Simulation summary

C2Nb3S2 (P-3m1) was studied in r2SCAN meta-GGA, where its mass density equals 5.89 g cm⁻³, its formation energy ΔE_cp relative to the most competing phases equals 74 meV per atom, its cohesive energy of the solid equals 6.65 eV/atom and its Fermi-level density of states equals 0.49 per eV per atom.